compound  space group  case  method  E_surf [J m⁻²]
ordered Cd₀.₂₅Zn₀.₇₅Se(114) surface  P4̄m2, #115  terminated by CdZn₃Se₄ over CdZn₃Se₄  r²SCAN+rVV10  0.52
Ba1 Mg1 Na2 O8 P2(0001) surface  P3̄, #147  terminated by a half-occupied layer of Ba over O  r2SCAN meta-GGA  0.77
CaAu2  Imma  (001) surface, ending in Ca over 2 Au  r2SCAN meta-GGA  0.95
S3 Sn1 Zr1(100) surface  Pnma, #62  terminated by Sn over S (out of ZrS), S, Zr (out of ZrS) and S  r²SCAN+rVV10  0.33